Computed values

Q: What does DFT (r2SCAN) give for lanthanum yttrium oxide in P2_1/m?
A: The volume is 18.7 Å^3/atom.